DFT results

* Cl-covered Ru(0001) (4.0 Cl atoms per nm² on the terrace), etch step *RuOCl2 + *Cl → RuOCl3(g) (the Ru is an adatom, and takes Cl from the terrace), 1.01 nm² cell: rev-vdW-DF2//r²SCAN+rVV10 (remark: not checked against measurements) reaction energy (to the adsorbed products, before desorption) 0.41 eV, reaction energy (to the adsorbed product in its lowest form found) -0.04 eV
* reaction Mo((CH3)3CN)2(C2H4)Cl* → Mo((CH3)3CN)2Cl* + C2H4* on Mo(110): r²SCAN+rVV10//rev-vdW-DF2 (remark: this method puts whole depositions too far uphill) reaction energy (each species adsorbed separately) -0.31 eV
* reaction Al(hfac)* → Al* + hfac* on Rh(111), hfac: hexafluoroacetylacetonate: rev-vdW-DF2 (remark: this method puts whole depositions too far uphill) reaction energy (each species adsorbed separately) 1.20 eV
* (2×1) oxygen-covered W(110) surface (½ ML in threefold sites), reaction aniline → C6H6N* + H* (by C-H scission, with the H going to the surface's O), 1.13 nm² cell: optB88-vdW//r²SCAN+rVV10 (remark: not checked against measurements) reaction energy (from the separated reactants to the adsorbed products) -0.27 eV